CCSD(T)//ωB97X-D3(BJ) predicts that the dissociative (e,2e) reaction of gas-phase SiHFBr2 leading to neutral SiHFBr and the Br⁺ ion (remark: not checked against measurements) has a thermochemical threshold at 0 K of 15.72 eV.
PBE0-D3(BJ)//ωB97X-D3(BJ) gives the gas-phase ion-pair formation e⁻ + Ti(OMe) → Ti⁺ + OCH3⁻ + e⁻ (remark: not checked against measurements; a ground state's spin is unsure) a thermochemical threshold at 0 K of 9.17 eV.
ωB97M-V//ωB97X-D3(BJ) predicts that the gas-phase ion-pair formation e⁻ + ZrCl(NMe2)2 → ZrCl(NMe2)⁺ + NMe2⁻ + e⁻ (remark: not checked against measurements) has a thermochemical threshold at 0 K of 9.69 eV.
B2GP-PLYP-D3(BJ)//ωB97X-D3(BJ) gives the gas-phase dissociative electron attachment e⁻ + Cu(acac)(PF3) → Cu(acac) + PF3⁻ (acac: acetylacetonato) (remark: not checked against measurements) a thermochemical threshold at 0 K of 1.93 eV.
PBE0-D3(BJ)//ωB97X-D3(BJ) predicts that the gas-phase ion-pair formation e⁻ + PGMEA → CH3OCH2CH(O)CH3⁻ + CH3CO⁺ + e⁻ (parent molecule: 1-methoxy-2-propyl acetate) (remark: not checked against measurements) has a thermochemical threshold at 0 K of 9.36 eV.
B2GP-PLYP-D3(BJ)//ωB97X-D3(BJ) predicts that the gas-phase dissociative electron attachment e⁻ + PMe2(SMe) → PMe(SMe)⁻ + CH3 (remark: not checked against measurements) has a thermochemical threshold at 0 K of 1.78 eV.
ωB97M-V//ωB97X-D3(BJ) predicts that the reaction P(SH)2(g) + e⁻ → P(SH)(g) + SH⁺(g) + 2e⁻ (remark: not checked against measurements; a ground state's spin is unsure) has a thermochemical threshold at 0 K of 13.19 eV.
PBE0-D3(BJ)//ωB97X-D3(BJ) gives the gas-phase dissociative ionization e⁻ + Ge(OH)(hfac) → Ge(OH) + hfac⁺ (rearranged) + 2 e⁻ (hfac: hexafluoroacetylacetonato) (remark: not checked against measurements) a thermochemical threshold at 0 K of 14.21 eV.